BrCl5N2Y4 (space group Cm, monoclinic) by r²SCAN → mean distance from Cl to its 3 nearest neighbours 2.787 Å, mean distance from Br to its 3 nearest neighbours 2.975 Å
Cl3ISb4Se4 (space group Cm, monoclinic) by r2SCAN+D3(BJ) → mean distance from Cl to its 3 nearest neighbours 2.883 Å, mean distance from I to its 3 nearest neighbours 3.166 Å